First-principles data

Crystal & Case & Functional & Remark & Rh 3d5/2 binding energy (referenced to the Fermi level, calibrated to one measured line) [eV] & Binding energy offset of the rhodium 3d5/2 photoemission peak from the substrate's own peak [eV] & Initial-state term of ΔE_B(Rh 3d5/2) relative to the substrate line [eV] & Rh 3d5/2 XPS shift due to final-state effects, measured from the substrate's own peak [eV] \\
\hline
clean Rh(111) & surface Rh atom (bonded to 9 Rh, and to C and Ru of the adsorbate; 0.2 Å above the adsorbate-free surface's top heavy atom) beside intact adsorbed Ru(EtCp)2, coverage 1.01 per nm² & r2SCAN ΔSCF on r2SCAN+rVV10 geometries & its lab check passed, but had no case like this; partly dissociated, with a bond stretched by over 18% & 307.19 & -0.03 & -0.22 & 0.19 \\